PBEsol run on intermetallic Ta4W2TiAl (P4/mmm), 1 + 1 superlattice finished: volume = 16.7 Å3/atom
r²SCAN+rVV10 run on ordered Sn0.5Ge0.5S (P21/c), 2 + 2 superlattice finished: formation energy = -0.44 eV atom⁻¹
PBEsol run on TiPd2Al (P63/mmc) finished: formation energy = -0.69 eV atom⁻¹
PBEsol run on ordered InAs0.5P0.5 (P4/mmm), 3 + 3 superlattice finished: formation energy = -0.03 eV atom⁻¹
MS-PBEl run on ceria (CeO2) (Fm-3m) finished: formation energy = -3.42 eV atom⁻¹ [lab value: formation enthalpy -1088.7 kJ/mol (cerianite, 298.15 K)]
r²SCAN run on α-MoB2 (P6/mmm) finished: DOS within ~0.4 eV of EF = 0.471 states/eV per atom
PBEsol run on barium tin lead oxide (Ba2SnPbO6) (P4/mmm), 1 + 1 superlattice finished: volume = 14.8 Å3/atom
rev-vdW-DF2 run on BrHSeTi (R3m) finished: hole effective mass mh* harmonically averaged over directions = 0.996 m0
MS-PBEl run on cobalt palladium platinum silicide (CoPdPt6Si4) (Pm) (remark: doubtful: it includes the strain energy of another functional's geometry) finished: formation energy = -0.59 eV atom⁻¹
HSE12s run on GeSe2 (germanium diselenide) (P21/c) finished: calculated band gap = 2.49 eV [lab value: GeSe2 (amorphous): optical gap 2.1 eV (298 K)]
r²SCAN run on Ca2Pb4Se3Te3 (Pmmn), 2 + 2 superlattice (remark: doubtful) finished: effective mass of electrons = 0.23 m0
PBEsol run on Mg2YLuAu4Zn4 (P2/c), 2 + 2 superlattice finished: formation energy = -0.56 eV atom⁻¹
BEEF-vdW run on intermetallic TaIr2Co (Ama2) finished: DOS within ~0.4 eV of EF = 0.675 states/eV per atom
HSE06 run on intermetallic MnCoPt2 (P4/mmm) (remark: not the ground state) finished: net magnetization = 1.71 μ_B/atom
MACE-MPA-0 (machine-learned potential) run on alpha-silver gallium oxide finished: formation energy = -1.37 eV atom⁻¹
PBEsol+DMFT run on Zr2PdAuGa2 (P-6m2), 1 + 1 superlattice finished: highest long-lived on-site d-electron moment in the paramagnetic (PM) phase = 0.028 μB, max. d-shell μ_inst = 0.815 μB, quasi-particle mass in units of the bare band mass = 1.005